DFT results

Compound & Theory & Remark & Result \\
\hline
film of orthorhombic BaCO3(001) on wurtz-kesterite Ag2ZnSiS4(010) & r2SCAN+rVV10 & - & work of separation 0.39 J/m²; shortest distance across 1.95 Å; interface dipole -1.66 eV \\
R-3m RbLaO2(10-14) on P-4m2 AlGaAs2(112) [zincblende (110)] & r2SCAN+rVV10 & - & work of separation 0.91 J/m²; shortest distance across 1.76 Å; interface dipole -3.34 eV \\
Pm-3m SrMnO3(111) on R-3m Sr3P2O8(0001) & r2SCAN+rVV10 & - & work of separation 1.25 J/m²; shortest distance across 2.50 Å; interface dipole 0.86 eV \\
film of tetragonal CdZnTe2(001) [zincblende (100)] on chalcopyrite CuAlTe2(001), coincidence cell 2 & r2SCAN+rVV10 & - & work of separation 1.70 J/m²; shortest distance across 2.56 Å; interface dipole 0.04 eV \\
Fm-3m Co2MnSi(111) on P63/mmc Ti2AlN(0001) & r2SCAN+rVV10 & - & work of separation 4.88 J/m²; shortest distance across 2.11 Å; contact potential -0.96 eV \\
film of cubic BAs(110) on pyrite-type PtAs2(110) & r2SCAN+rVV10 & - & work of separation 1.83 J/m²; shortest distance across 2.08 Å; interface dipole 0.38 eV \\
film of cubic LaMg2(100) on hexagonal WC(10-10) & r2SCAN+rVV10 & - & work of separation 3.26 J/m²; shortest distance across 2.26 Å; contact potential -2.62 eV \\
Cu3Au(111)/Sr-terminated orthorhombic perovskite-type SrHfO3(010) & r2SCAN+rVV10 & this method failed a lab check: a work of adhesion's change between two substrates & work of separation 0.90 J/m²; work of adhesion (at most twice the metal's surface energy) 0.90 J/m²; contact angle 116 degrees \\